## Si2CN4 (Aea2), Pt-on-C substitution (Pt_C)
HSE06 results
shortest Pt–N separation, defect charge +1: 1.73 Å
displacement of Pt from the lattice site in charge state +1: 0.97 Å
shortest Pt–N separation, defect charge 0: 1.69 Å
displacement of Pt from the lattice site in charge state 0: 0.36 Å
shortest Pt–N separation, defect charge -1: 1.74 Å
displacement of Pt from the lattice site in charge state -1: 0.47 Å